Crystal & Space group & Method & Remark & Enthalpy of formation [eV atom⁻¹] \\
\hline
SnSi3C2Ge2 & P3m1 & PET-OMat-S (machine-learned potential) & doubtful: it includes the strain energy of another functional's geometry & 0.20 \\
WGe & Pmma & r²SCAN & doubtful: it includes the strain energy of another functional's geometry & 0.49 \\